Simulation summary

[DFT-r2SCAN] Rb2YF5 (Pnma): electron effective mass along [001] = 0.52 m₀, conduction-band effective mass along a = 0.53 m₀, b-axis electron effective mass = 0.53 m₀